r2SCAN+rVV10 run on Au(100) slab, initially bare, with F surface coverage of 17.8 atoms per square nanometre, A = 1.34 nm² per surface cell (remark: a rebuilt layer, which a real surface needn't reach) finished: number of back bonds broken in the simulation cell = 36
PBEsol on HSE06 geometries run on monoclinic hafnia, Ta replacing Hf next to Y replacing Hf, q = +1, S = 1/2, approximately C1 symmetry finished: total spin population on the Hf atoms = -0.04 electrons, total spin population on the O atoms = 1.05 electrons, total spin population on the Ta atoms = 0.00 electrons, total spin population on the Y atoms = 0.00 electrons
ωB97M-V//ωB97X-D3(BJ) run on gas-phase dissociative electron attachment e⁻ + BMe2(OPh) → BMe2 + OPh⁻ (remark: not checked against measurements) finished: 0 K thermochemical limit for the reaction = 2.91 eV
r2SCAN with HSE06 band edges run on ordered Mg0.25Zn0.75Se (#215), Mo interstitial, ordered phase of the alloy (remark: a lower state may be missing) finished: ZPL position for hole capture by a center of charge +1 = 1.47 eV, structural relaxation energy after a defect of charge +1 captures a hole = 0.33 eV, average phonon energy ⟨ħω⟩ for hole trapping at a defect of charge +1 = 23 meV, S (Huang–Rhys, lower bound) for h⁺ capture at q = +1 = 14.0, classical nonradiative hole-trapping barrier (defect charge +1 before capture) = 1.00 eV, PL FWHM (300 K, hole capture, initial charge +1) = 0.32 eV